DFT results

MgCd4Se5 (R3m) was studied in DFT (PBEsol), where its cell volume per atom equals 28 Å³ per atom.

Al2AsSb (P-4m2) (-1% [110] uniaxial strain) was studied in PET-MAD-S 1.6 (machine-learned potential), where its cell volume per atom equals 26 Å³ per atom.

GeSiC (P3m1) was studied in r2SCAN+SOC, where its cell volume per atom equals 14 Å³ per atom.

ScSeF (C2/m) (ε_biax = +0.75% in the (001) plane) was studied in rVV10, where its cell volume per atom equals 19 Å³ per atom.

Within PET-MAD-S 1.6 (machine-learned potential), Zr2InAl (P4/mmm) (ε_biax = +1% in the (100) plane) is found to have a cell volume per atom of 21 Å³ per atom.

RaCd2Sb2 (P-3m1) (at 6 GPa) was studied in PET-MAD-S 1.6 (machine-learned potential), where its cell volume per atom equals 30 Å³ per atom.

Within r2SCAN meta-GGA, Ca2C3 (Pnnm) is found to have a cell volume per atom of 17 Å³ per atom.

Within DFT (PBEsol), HfMo2N (P4/nmm) is found to have a cell volume per atom of 14 Å³ per atom.

Sn2Si4GeC (Cmm2) was studied in DFT (PBEsol), where its cell volume per atom equals 20 Å³ per atom.

Au5Ag (Cmmm) (+1% [010] uniaxial strain) was studied in DFT-LDA, where its cell volume per atom equals 17 Å³ per atom.

MoSi4C5 (P3m1) was studied in HSE06 hybrid DFT, where its cell volume per atom equals 11 Å³ per atom.

TaTiSi2P2 (P4mm) was studied in BEEF-vdW, where its cell volume per atom equals 15 Å³ per atom.

Within WC, MgHgS2 (R-3m) is found to have a cell volume per atom of 24 Å³ per atom.

Ti2Ir2RhPt3 (Fmmm) was studied in PET-MAD-S 1.6 (machine-learned potential), where its cell volume per atom equals 15 Å³ per atom.

Within DFT (PBEsol), SrNiCl6 (R-3m) is found to have a cell volume per atom of 23 Å³ per atom.

Within MACE-MPA-0 (machine-learned potential), WHfTiO6 (P1) is found to have a cell volume per atom of 22 Å³ per atom.

Within PET-OMAD-S (machine-learned potential), SiGe (P3m1) (at 6 GPa) is found to have a cell volume per atom of 20 Å³ per atom.

AlB5N6 (P3m1) (at p = 2.5 GPa) was studied in r2SCAN meta-GGA, where its cell volume per atom equals 7 Å³ per atom.

Li2CaSiSe4 (I-4) was studied in r2SCAN50, where its cell volume per atom equals 26 Å³ per atom.

Mg4RhPd2Au (R-3m) (-1% [0001] uniaxial strain) was studied in HISS+SOC, where its cell volume per atom equals 16 Å³ per atom.

Within DFT (PBEsol), CaMg2AsBi (P3m1) is found to have a cell volume per atom of 26 Å³ per atom.

Pt4Cu (I4/m) was studied in DFT (PBEsol), where its cell volume per atom equals 14 Å³ per atom.

Within rVV10, C5N4 (R3c) (at p = 2 GPa) is found to have a cell volume per atom of 12 Å³ per atom.

Al2CO (aluminum monoxycarbide) (I-42d) (+1% [100] uniaxial strain) was studied in PET-OMAD-S (machine-learned potential), where its cell volume per atom equals 11 Å³ per atom.